Calculated properties

| Formula | Symmetry | System | Method | Average volume per atom [A^3/atom] |
|---|---|---|---|---|
| Ni2SrSiGe | I4mm, tetragonal | - | DFT-r2SCAN | 17 |
| SrBaSbI | R3m, rhombohedral | - | PBEsol+D3(BJ) | 39 |
| Al4W | I4/m, tetragonal | - | MACE-MPA-0 (machine-learned potential) | 15 |
| SnPb4Se5 | R-3m, rhombohedral | at 3 GPa | DFT-r2SCAN | 28 |